| crystal | symmetry | system | method | remark | result |
|---|---|---|---|---|---|
| TiSi | Pnma | Cu migration by the interstitial mechanism, axes b < c < a | PBEsol on r²SCAN geometries | not checked against measurements | migration energy along [010] 2.17 eV; migration barrier in all three dimensions 2.53 eV; highest saddle-point energy along the Cu diffusion path relative to bulk Cu 4.70 eV |
| orthorhombic Mo2C | Pbcn, no. 60 | vacancy-mediated migration of Be, Mo-site substitution plus Mo vacancy, a < c < b cell convention | r2SCAN meta-GGA | not checked against measurements; activation energies built on it missed their lab check | migration energy along [001] 2.45 eV; in-plane (010) migration barrier, upper bound 2.79 eV; upper bound on the 3D migration barrier 2.88 eV; peak energy of the highest impurity–vacancy exchange step, measured from the most strongly bound impurity–vacancy pair 1.17 eV |
| tetragonal Nb4N3 | I4/mmm, no. 139 | Ir_i migration | optB86b-vdW on r²SCAN geometries | not checked against measurements | in-plane migration barrier, (001) plane 3.34 eV; upper bound on the 3D migration barrier 4.13 eV; highest saddle-point energy along the Ir diffusion path relative to bulk Ir 7.81 eV |
| PtAl2 | Fm-3m | Ag migration by the vacancy mechanism, on Al's site, paired with a vacancy of Al | optB86b-vdW on r²SCAN geometries | not checked against measurements; activation energies built on it missed their lab check | migration barrier in all three dimensions 0.88 eV; peak energy of the highest impurity–vacancy exchange step, measured from the most strongly bound impurity–vacancy pair 0.54 eV |
| orthorhombic RhSi | Pnma, no. 62 | vacancy-mediated migration of Ge, at a Si lattice site with a paired Si vacancy, cell axes ordered b < a < c | optB86b-vdW on r²SCAN geometries | not checked against measurements; activation energies built on it missed their lab check | migration energy along [010] 1.03 eV; upper bound on the 3D migration barrier 2.02 eV; peak energy of the highest impurity–vacancy exchange step, measured from the most strongly bound impurity–vacancy pair 1.03 eV |
| MoC | P-6m2 | Pd migration by the interstitial mechanism | optB86b-vdW on r²SCAN geometries | not checked against measurements | in-plane migration barrier, (001) plane 1.66 eV; migration barrier in all three dimensions 3.14 eV; highest saddle-point energy along the Pd diffusion path relative to bulk Pd 10.99 eV; true interstitial energy above the ground-state configuration on a host lattice site 1.03 eV; activation energy for migration as a true interstitial, with no stop on a host atom's site 2.53 eV |
| diffusion of the interstitial B along the Σ5 (210)[001] symmetric tilt grain boundary in fluorite NiSi2 | - | - | RPBE | not checked against measurements; a path might leave an antisite behind | migration barrier along [001] 1.51 eV; migration barrier along [1-20] 1.51 eV |
| diffusion of the pair of substitutional O and a vacancy on N sites along the (0001) twin boundary in WC-type TaN | - | - | RPBE | not checked against measurements | migration barrier along [11-20] 3.33 eV; migration barrier along [-1100] 3.33 eV; lowest-direction migration energy relative to bulk -0.19 eV; migration barrier in the easiest direction minus the bulk's, plus the segregation energy -1.98 eV |